Calculated properties

When CuFeV2O7 in C2 is calculated with HSE06, the largest sphere-integrated Fe moment magnitude is 4.00 Bohr magnetons.
When GeNb3Te6 in Pnma is calculated with HSE06, the largest sphere-integrated Nb moment magnitude is 0.29 Bohr magnetons.
We ran HSE06 on BaCo2V2O8 in I41/acd and found that its largest sphere-integrated Co moment magnitude is 2.61 Bohr magnetons.
We ran HSE06 on Bi2ReO6 in Aea2 and found that its largest sphere-integrated Re moment magnitude is 0.27 Bohr magnetons.
When SrFeIrO5 in P-1 is calculated with HSE06, the largest sphere-integrated Fe moment magnitude is 3.73 Bohr magnetons, the largest sphere-integrated Ir moment magnitude is 0.87 Bohr magnetons and the largest sphere-integrated O moment magnitude is 0.20 Bohr magnetons.
We ran HSE06 on Ag₃FeV₂O₈ in C2/c and found that its largest sphere-integrated Fe moment magnitude is 4.05 Bohr magnetons.
We ran HSE06 on BiMnF₅ in C2/c and found that its largest sphere-integrated Mn moment magnitude is 4.29 Bohr magnetons.
We ran HSE06 on KTl₂F₈ in C2/m and found that its largest sphere-integrated F moment magnitude is 0.48 Bohr magnetons.